Computed values

1. MgSbSe₃ (R3̄, no. 148): DFT (LDA) energy of formation -0.48 eV/atom
2. Ti₂TaFe (P4/mmm, no. 123): RPA@r2SCAN energy of formation -0.12 eV/atom
3. TaNbPtCo₃ (R3m, no. 160): DFT-r2SCAN (remark: doubtful: the cells may be in different spin or electronic states, so their differences needn't come from the stated change) energy of formation -0.14 eV/atom
4. C₁₈H₁₆Cl₂N₄O₂S₂ (P1̄, no. 2): rVV10 energy of formation -0.22 eV/atom
5. La₄PtCu₂Pd (Pmm2, no. 25): PET-OMat-S (machine-learned potential) energy of formation -0.60 eV/atom
6. TaNbNiAl (F4̄3m, no. 216): r2SCAN+rVV10 energy of formation 0.05 eV/atom
7. Hf₂TiRu (P4/mmm, no. 123): DFT (LDA) (remark: doubtful: it includes the strain energy of another functional's geometry) energy of formation -0.32 eV/atom
8. SbInF₆ (R3̄, no. 148): DFT (LDA) (remark: doubtful: it includes the strain energy of another functional's geometry) energy of formation -2.56 eV/atom
9. A15 Cr₃Pt: DFT-HSE06 (remark: doubtful: a missing or small moment may come from starting with too little spin, or none) energy of formation 0.93 eV/atom
10. PbPtO₄ (P2/m, no. 10): DFT-r2SCAN energy of formation -0.80 eV/atom
11. NiCo₂CuAl₄ (R3̄m, no. 166): DFT-HSE06 (remark: doubtful: it includes the strain energy of another functional's geometry) energy of formation -0.39 eV/atom
12. BaZrPbO₅ (C2/c, no. 15): r2SCAN+rVV10 (remark: doubtful: it includes the strain energy of another functional's geometry) energy of formation -2.60 eV/atom
13. Cd4SeTe3 (P3m1): DFT-HSE06 energy of formation -0.61 eV/atom
14. Ca₂MgHg₄Ga₃ (P4̄m2, no. 115): PET-OMat-S (machine-learned potential) energy of formation -0.27 eV/atom
15. CsBH₂F₂ (P4̄m2, no. 115), Pmm2 order with 0% unlike pairs: DFT-r2SCAN energy of formation -1.85 eV/atom
16. RuNiCoGa (F-43m): DFT (LDA) energy of formation -0.05 eV/atom